DFT results

Crystal, Symmetry, System, Functional, Result
CoIr2W, I4/mmm, spins up-up-down-down, r2SCAN meta-GGA, density of states within about 0.4 eV of the Fermi energy 0.626 states/eV per atom; highest spin magnetic moment among all atomic sites 1.791 μ_B
NbS, P4/nmm, -, r2SCAN meta-GGA, formation energy -0.9 eV/atom